Computed values

near-interface V_Al in a pseudomorphic Al0.5Ga0.5N/GaN(0001) heterostructure, distance 1.6 Å into the Al0.5Ga0.5N from interface 1, Ga-face GaN(0001) against Al0.5Ga0.5N, site coordinated by 4 N
functional: HSE06
remark: one site in one model; one charge is only metastable; the defect moves or rebonds away from this site; this method missed its lab check
vertical level above valence band of GaN (charge +4 to +3): 0.71 eV
relaxation energy after the vertical transition (charge +4 to +3): 0.73 eV
mass-weighted displacement ΔQ between the charge states (+4/+3): 1.9 amu^½ Å

nitrogen vacancy near the interface of (1-100)-oriented GaN with Si3N4, 4.4 Å inside the GaN layer from interface no. 2, 4-fold Ga coordination
functional: HSE06
remark: one site in one model; this method missed its lab check
vertical level above valence band of GaN (charge +1 to 0): 3.66 eV
relaxation energy after the vertical transition (charge +1 to 0): 0.66 eV
vertical level above valence band of GaN (charge 0 to +1): 2.23 eV
relaxation energy after the vertical transition (charge 0 to +1): 0.77 eV
mass-weighted displacement ΔQ between the charge states (+1/0): 3.0 amu^½ Å

N_O near the SiO2/GaN polar-face interfaces, 2.0 Å into a-SiO2 from interface 2, N-face GaN(000-1)/a-SiO2, site bonded to 1 Ga and 1 Si
functional: HSE06
remark: one site in one model; this method missed its lab check
vertical level above valence band of GaN (charge +2 to +1): 2.01 eV
relaxation energy after the vertical transition (charge +2 to +1): 1.29 eV
vertical level above valence band of GaN (charge +1 to +2): -0.17 eV
relaxation energy after the vertical transition (charge +1 to +2): 0.90 eV
mass-weighted displacement ΔQ between the charge states (+2/+1): 2.6 amu^½ Å